compound	space group	case	theory	result
hexagonal GaP	-	+0.75% biaxial strain in the (10-10) plane	PBEsol	lowest zone-centre optic mode frequency (negative when imaginary) 75.71 cm⁻¹
monoclinic InSbS₄	P2/m	-0.5% uniaxial strain along [010]	r2SCAN+D3(BJ)	lowest zone-centre optic mode frequency (negative when imaginary) 73.06 cm⁻¹
tetragonal YTiC	P4/nmm	-	MACE-MPA-0 (machine-learned potential)	lowest zone-centre optic mode frequency (negative when imaginary) 119.7 cm⁻¹
HfAu4	I4/m	-	MACE-MPA-0 (machine-learned potential)	lowest zone-centre optic mode frequency (negative when imaginary) 64.10 cm⁻¹
orthorhombic La₂Ni₂Sn	Immm	-	PBEsol	lowest zone-centre optic mode frequency (negative when imaginary) 91.08 cm⁻¹; EPC constant λ 0.386; electron mean free path λ (300 K) 4.841 nm
Zr4Se3S5	Cm	-	rVV10	lowest zone-centre optic mode frequency (negative when imaginary) 62.01 cm⁻¹
cubic MgCu₄Zn	F4̄3m	-	PET-OMat-S (machine-learned potential)	lowest zone-centre optic mode frequency (negative when imaginary) 74.06 cm⁻¹
monoclinic MoNbCN	P2₁/m	-	PBEsol	lowest zone-centre optic mode frequency (negative when imaginary) 124.5 cm⁻¹
SrZnO2	Pnma	-	r2SCAN	lowest zone-centre optic mode frequency (negative when imaginary) 42.14 cm⁻¹; orientationally averaged electronic relative permittivity εr,∞ 3.879; n∞ (orientational average) 1.970
tetragonal CoIn₂	I4/mcm	-	PET-OMat-S (machine-learned potential)	lowest zone-centre optic mode frequency (negative when imaginary) 60.25 cm⁻¹
Ca2GeO4	Pbam	on the lattice of Ca2SnO4	r2SCAN	lowest zone-centre optic mode frequency (negative when imaginary) -172.9 cm⁻¹; orientationally averaged electronic relative permittivity εr,∞ 3.758; n∞ (orientational average) 1.939
rhombohedral BaSbO₃	R3	-	MACE-MPA-0 (machine-learned potential)	lowest zone-centre optic mode frequency (negative when imaginary) -87.63 cm⁻¹
hexagonal CuF₃	P6₃22	-	GAM	lowest zone-centre optic mode frequency (negative when imaginary) 149.6 cm⁻¹
V2WIn	P4/mmm	on the lattice of Ti2WIn	PET-OMat-S (machine-learned potential)	lowest zone-centre optic mode frequency (negative when imaginary) 93.10 cm⁻¹
hexagonal Mo₂W₃N₅	P6̄m2	-	PET-MAD-S 1.6 (machine-learned potential)	lowest zone-centre optic mode frequency (negative when imaginary) 48.15 cm⁻¹
orthorhombic W₃S₈O	Cmmm	at 6 GPa	PBEsol	lowest zone-centre optic mode frequency (negative when imaginary) -414.9 cm⁻¹
rhombohedral SnS₂	R3̄m	-0.8% biaxial strain in the (0001) plane	HSE06+D3(BJ)	lowest zone-centre optic mode frequency (negative when imaginary) 27.56 cm⁻¹
hexagonal SiSn	P6₃mc	-	MACE-MPA-0 (machine-learned potential)	lowest zone-centre optic mode frequency (negative when imaginary) 34.48 cm⁻¹
tetragonal LaRh₂Zn₄	I4/mmm	-	PBEsol	lowest zone-centre optic mode frequency (negative when imaginary) 71.86 cm⁻¹; phonon-induced electrical resistivity parallel to the basal plane at 300 K 25.13 μΩ cm; c-axis electron-phonon resistivity at 300 K 47.21 μΩ cm; EPC constant λ 0.443; electron mean free path λ (300 K) 5.393 nm
tetragonal AuInAg₂	P4/mmm	-	PBEsol	lowest zone-centre optic mode frequency (negative when imaginary) 67.62 cm⁻¹
cubic Sr₆GeO₈	Fm3̄m	-	PBEsol	lowest zone-centre optic mode frequency (negative when imaginary) 70.93 cm⁻¹; average κL at 300 K 4.190 W m-1 K-1; average κL at 300 K (isotopically pure) 4.199 W m-1 K-1; orientationally averaged electronic relative permittivity εr,∞ 3.748; n∞ (orientational average) 1.936; signed birefringence (nε − nω) 0.000
T′-La2CuO4	I4/mmm	-0.75% biaxial strain in the (100) plane	PBEsol	lowest zone-centre optic mode frequency (negative when imaginary) 124.6 cm⁻¹
cubic Hf₆NiPt	Pm3̄	-	r2SCAN	lowest zone-centre optic mode frequency (negative when imaginary) 69.03 cm⁻¹
monoclinic Ta₅Ru	C2/m	-	r2SCAN	lowest zone-centre optic mode frequency (negative when imaginary) 119.8 cm⁻¹